{"formula": "PbGe2Br6", "sg": "R-3m, No. 166", "case": "Ge(i)^0, supercell of 36 atoms", "xc": "GW (G₀W₀@PBEsol)", "remark": "doubtful", "calculated largest spacing between adjacent energy levels near the Fermi level [eV]": 1.411}
{"formula": "Ba5Ag2Sn", "sg": "Fmmm", "case": "Pb substituting for Ag, 1 in 8", "xc": "r2SCAN", "substitution energy [eV]": -1.3}
{"formula": "IrNi3CuAl5", "sg": "P4mm", "case": "(110) surface, 4.1 Å film", "xc": "r2SCAN", "surface energy σ [J/m²]": 1.8}
{"formula": "Ti3Sc", "sg": "Cmcm, No. 63", "xc": "r2SCAN", "average volume per atom [A^3/atom]": 19}